Compound	System	Functional	Remark	¹⁷O C_Q [MHz]
a-InGaZnO4 at a low density of 5.24 g/cm³	O atom (bonded to 1 In, 1 Ga and 1 Zn; 3.63 Å from the defect) at interstitial H (charge -1; as a hydroxyl; nearest metals Ga at 2.5 Å, Zn at 2.5 Å, In at 2.7 Å, Zn at 3.0 Å and In at 3.1 Å)	HSE06 on r²SCAN geometries	such values missed their lab check; a learned potential made the glass; it may ionize in a larger cell; metals trap two of the electrons, and in HSE06 such forms are almost never as stable as charge +1; includes a lasting rearrangement of the glass	4.75